DFT results

We ran r2SCAN on substitutional Mn (MnFe) in bcc iron in Im-3m, cubic (substitution level 1/32) and found that its D(E) averaged from about 0.4 eV below to about 0.4 eV above E_F is 0.738 states/eV per atom, its spin polarization near E_F is -52.09 %, its net spin magnetisation per cell is 84.01 Bohr magnetons and its largest atomic spin magnetic moment is 3.076 Bohr magnetons.
When CaPdAuSi2 in F222, orthorhombic is calculated with r2SCAN, the D(E) averaged from about 0.4 eV below to about 0.4 eV above E_F is 0.389 states/eV per atom.